[harmonic transition-state theory on r2SCAN+rVV10//rev-vdW-DF2] reaction Mo(PhEt)2* → Mo(PhEt)* + PhEt* on Mo(110), PhEt: ethylbenzene (remark: the same calculation in rev-vdW-DF2 missed its lab check on barriers; the path may rise further; only an estimate, as no saddle converged): log10 of the forward rate constant in s⁻¹ at 200 °C = 2.1, log10 of the forward rate constant in s⁻¹ at 300 °C = 3.8, log10 of the forward rate constant in s⁻¹ at 400 °C = 5.1, 300 °C reverse rate constant per site at unit coverages, log10(k/s⁻¹) = -28.1, common logarithm of the reaction probability per molecule striking the surface from the gas at 300 °C = 0.0
[harmonic transition-state theory on RPBE//rev-vdW-DF2] CH₂C(O)NC* + O* → CHC(O)NC* + OH* on Ru(101̄5): 200 °C forward rate constant per site at unit coverages, log10(k/s⁻¹) = -5.5, 300 °C forward rate constant per site at unit coverages, log10(k/s⁻¹) = -2.3, 400 °C forward rate constant per site at unit coverages, log10(k/s⁻¹) = 0.0, 300 °C reverse rate constant per site at unit coverages, log10(k/s⁻¹) = 4.3